crystal & space group & method & result \\
\hline
Ir$_{2}$Mn & Pnma, no. 62 & r2SCAN meta-GGA & plasma energy ħω_p 2.66 eV; RMS Fermi velocity 2.33 ×10⁵ m/s; λ × ρ$_{0}$ 17.9 ×10⁻¹⁶ Ω m²; smallest intraband plasma frequency 2.14 eV; ħω_p (max) 3.46 eV; ρλ product along the best axis 11.2 ×10⁻¹⁶ Ω m² \\
InRh$_{2}$Y$_{4}$Ge$_{4}$ & C2/m, no. 12 & r2SCAN meta-GGA & plasma energy ħω_p 2.39 eV; RMS Fermi velocity 2.94 ×10⁵ m/s; λ × ρ$_{0}$ 27.6 ×10⁻¹⁶ Ω m²; smallest intraband plasma frequency 1.98 eV; ħω_p (max) 2.70 eV; ρλ product along the best axis 22.6 ×10⁻¹⁶ Ω m² \\
PdIrTi$_{2}$ & Fm$\bar{3}$m, no. 225 & r2SCAN meta-GGA & plasma energy ħω_p 4.73 eV; RMS Fermi velocity 3.89 ×10⁵ m/s; λ × ρ$_{0}$ 8.84 ×10⁻¹⁶ Ω m² \\
Sn$_{3}$Rh$_{9}$La$_{3}$Si$_{2}$ & P$\bar{6}$2m, no. 189 & r2SCAN meta-GGA & plasma energy ħω_p 2.59 eV; RMS Fermi velocity 4.88 ×10⁵ m/s; λ × ρ$_{0}$ 36.9 ×10⁻¹⁶ Ω m²; smallest intraband plasma frequency 1.60 eV; ħω_p (max) 3.87 eV; ρλ product along the best axis 17.7 ×10⁻¹⁶ Ω m² \\